compound, system, theory, minimum adsorbate–surface C–Rh distance [angstrom], length of the C–N bond in the adsorbed state [angstrom]
CN on CH3C-precovered Rh(111) (5.0 CH3C/nm²), lateral cell area: 1.01 nm², rev-vdW-DF2, 2.09, 1.20